DFT results

According to PET-OMAD-S (machine-learned potential), a (110)-oriented surface of cubic CdS (space group #216) (slab thickness = 4.2 Å) has a γ_surf of 0.36 J/m^2.

According to GGA-PBE, a (010)-oriented surface of InGaAlAs3 (space group #44) (slab thickness = 4.2 Å) has a γ_surf of 0.45 J/m^2.

At the DFT-LDA level, a (110)-oriented surface of TiCu (space group #123) (slab thickness = 5.6 Å) shows a γ_surf of 2.07 J/m^2.

At the optB88-vdW level, a (001)-oriented surface of monoclinic Li2CO3 (slab thickness = 5.6 Å) (remark: doubtful: it includes the strain energy of another functional's geometry) shows a γ_surf of 0.41 J/m^2.

At the PBE+D4 level, a (001)-oriented surface of rocksalt AlN (slab thickness = 10.1 Å) (remark: doubtful: it includes the strain energy of another functional's geometry) shows a γ_surf of 2.00 J/m^2.

According to GGA-PBE, a (10-10)-oriented surface of ZnO (slab thickness = 8.5 Å) has a γ_surf of 0.85 J/m^2.

According to PET-OMat-S (machine-learned potential), a (11-20)-oriented surface of InAlSb2 (space group #156) (slab thickness = 4.5 Å) has a γ_surf of 0.34 J/m^2.

According to GGA-PBE, the (100) surface of WMoSi4 (space group C2/m) (8.1 Å film) has a γ_surf of 2.28 J/m^2.

At the GGA-PBEsol level, the (100) surface of costibite CoSbS (space group Pmn21) (9.0 Å film) shows a γ_surf of 1.31 J/m^2.

According to r2SCAN+rVV10, a (11-20)-oriented surface of wurtzite InSb (space group #186) (slab thickness = 11.7 Å) (remark: doubtful: it includes the strain energy of another functional's geometry) has a γ_surf of 0.48 J/m^2.

According to PW91, a (101)-oriented surface of tetragonal TlSe (slab thickness = 10.8 Å) (remark: doubtful: it includes the strain energy of another functional's geometry) has a γ_surf of 0.28 J/m^2.

According to PET-MAD-S 1.6 (machine-learned potential), a (110)-oriented surface of HfTiN2 (space group #123) (slab thickness = 4.4 Å) has a γ_surf of 1.49 J/m^2.

According to GGA-PBEsol, a (110)-oriented surface of InP (slab thickness = 8.3 Å) has a γ_surf of 0.68 J/m^2. Experimentally, it has a surface energy of 0.86 J/m² (single crystal, (110) face, indentation bend fracture).

At the r²SCAN level, the (110) surface of Nb2Cr2CN (space group P4mm) (8.6 Å film) shows a γ_surf of 2.01 J/m^2.

According to PBE+D3(BJ), a (100)-oriented surface of Li2AgSb (space group #63) (slab thickness = 8.1 Å) (remark: doubtful: it includes the strain energy of another functional's geometry) has a γ_surf of 0.71 J/m^2.

At the GGA-PBE level, the (0001) surface of α-quartz GeO2 (space group P3221) (7.7 Å film) shows a γ_surf of 0.78 J/m^2.